Simulation summary

r²SCAN+rVV10 gives a single tungsten impurity atom in rhombohedral elemental bismuth in R-3m, #166 (remark: it replaces Bi) an enthalpy of solution from the pure element of 4.45 eV, a ΔH_sol at saturation of 4.45 eV and a solute relaxation volume of -25.6 Å³ per solute atom.
DFT-r2SCAN gives a single silicon impurity atom in inverse perovskite Sc₃InN (remark: it replaces In; with a chemical potential of -1.95 eV for the replaced atom) an enthalpy of solution from the pure element of -1.74 eV.
DFT-r2SCAN gives a dilute Si solute in ZrIn3 in I4/mmm (remark: it replaces In; with a chemical potential of -0.13 eV for the replaced atom) an enthalpy of solution from the pure element of -0.12 eV.
DFT-r2SCAN predicts that a single nickel impurity atom in hexagonal tungsten monocarbide (remark: it replaces W; with a chemical potential of -0.35 eV for the replaced atom) has an enthalpy of solution from the pure element of 3.17 eV.